First-principles data

## carborundum (P-6m2), [0001] axis strained by -3%, remaining dimensions unchanged
HSE12 results
calculated bandgap: 2.71 eV
experiment: unstrained SiC (α, P63mc): band gap 2.99 eV (300 K, indirect)

## Bi2Te2O7 (C2/m), -2% [100] uniaxial strain
DSH results
calculated bandgap: 4.31 eV